DFT results

V7Mo2 (C2/m), (001) surface, 8.5 Å film / hybrid DFT (HSE06) / work function: 3.65 eV
NbRh<sub>2</sub>Zn (I4/mmm), (100) face, film thickness 8.1 Å / hybrid DFT (HSE06) / work function: 4.37 eV
HfZr<sub>3</sub>CN<sub>3</sub> (P4mm), (110) face, film thickness 4.6 Å / hybrid DFT (HSE06) / work function: 2.22 eV
HfIrCuAl (F-43m), (110) face, film thickness 4.4 Å / DFT (r2SCAN) / work function: 4.04 eV
Pd2AuCu3 (P4/mmm), (110) surface, 6.4 Å film / hybrid DFT (HSE06) / work function: 4.98 eV
CrRh<sub>2</sub>Te<sub>4</sub> (C2/m), (001) face, film thickness 17.8 Å / DFT (PBEsol) / work function: 4.78 eV
Li2OsCl6 (R-3), sheet, 1 layer / DFT (r2SCAN) (remark: doubtful: the run may have ended in a false, metastable or unconverged electronic or spin state) / work function: 6.26 eV
CsSmS<sub>2</sub> (R-3m), (11-20) face, film thickness 6.2 Å / DFT (PBEsol) / work function: 3.60 eV
SrPd<sub>2</sub>GaSn (P4/nmm), (100) face, film thickness 6.9 Å / DFT (LDA) / work function: 3.52 eV
CeCoGe<sub>3</sub> (I4mm), (100) face, film thickness 4.3 Å / hybrid DFT (HSE06) / work function: 4.53 eV
YNiIn (P-62m), (10-10) face, film thickness 19.1 Å / DFT (r2SCAN) / work function: 3.27 eV
PtGaGe (F-43m), (110) face, film thickness 6.3 Å / r2SCAN+SOC / work function: 4.74 eV